r2SCAN+D3(BJ) gives OsSrRb2O6 (Fm-3m, cubic) a lowest optical phonon frequency at Γ (imaginary shown as negative) of 88.74 cm^-1, an average high-frequency dielectric constant of 3.936, a directionally averaged long-wavelength refractive index of 1.984 and a signed birefringence (n_ε − n_ω) of 0.000.

MACE-MPA-0 (machine-learned potential) predicts that SnAlAgS4 (I-4, tetragonal) has a lowest optical phonon frequency at Γ (imaginary shown as negative) of 55.19 cm^-1.

MACE-MPA-0 (machine-learned potential) gives lonsdaleite-type tin a lowest optical phonon frequency at Γ (imaginary shown as negative) of 38.45 cm^-1.

r2SCAN meta-GGA gives RhAsSe (P213) (+0.75% biaxial strain in the (111) plane) a lowest optical phonon frequency at Γ (imaginary shown as negative) of 127.3 cm^-1, an average high-frequency dielectric constant of 18.95 and a directionally averaged long-wavelength refractive index of 4.354.

PET-OMat-S (machine-learned potential) gives Sn2Al3RhZr3 (P-62m, hexagonal) a lowest optical phonon frequency at Γ (imaginary shown as negative) of 98.32 cm^-1.

HSE06 hybrid DFT predicts that HgSrBaP2 (Cmc2_1, orthorhombic) has a lowest optical phonon frequency at Γ (imaginary shown as negative) of 50.02 cm^-1.

PET-MAD-S 1.6+D3(BJ) (machine-learned potential) gives InGa2Sb3 (C222) a lowest optical phonon frequency at Γ (imaginary shown as negative) of 45.10 cm^-1, a mean phonon thermal conductivity κ_ph at a temperature of 300 K of 13.35 W/mK and a directionally averaged lattice thermal conductivity at room temperature without isotope scattering of 13.45 W/mK.

GGA-PBEsol gives zirconia (C2/m, monoclinic) (same cell size and shape as TiO2) a lowest optical phonon frequency at Γ (imaginary shown as negative) of -264.1 cm^-1, an average high-frequency dielectric constant of 4.589 and a directionally averaged long-wavelength refractive index of 2.142. In the lab, unstrained ZrO2 (phase not stated) shows an electronic permittivity of 4.8 (refractive index squared) and a refractive index of 2.2 (average index).